Computed values

r2SCAN+rVV10 predicts that the reaction [CH3O]* + Mo(NtBu)2(NMe2)2 → NMe2* + [CH3O]Mo(NtBu)2(NMe2) (Mo(NtBu)2(NMe2)2 = bis(tert-butylimido)bis(dimethylamido)molybdenum) at a full inhibitor layer of trimethoxy(propyl)silane (bound by Si(nPr)(OMe)3 → SiC5H13O2* + CH3O*; 1.7 per nm²) on bare TiN(100) (1.78 nm² cell) (remark: an unconfirmed saddle) has a net Bader charge of the reacting Ti atom at the TS of 1.91 e, a net Bader charge of the reacting O atom at the TS of -1.20 e, a net Bader charge of the reacting Mo atom at the TS of 2.32 e and a net Bader charge of the reacting N atom at the TS of -1.16 e.